Computed values

Crystal  Symmetry  System  Theory  Theoretical E_gap [eV]
SrO₂ (strontium peroxide)  Immm  ε_[100] = +2%, uniaxial  r2SCAN meta-GGA  2.64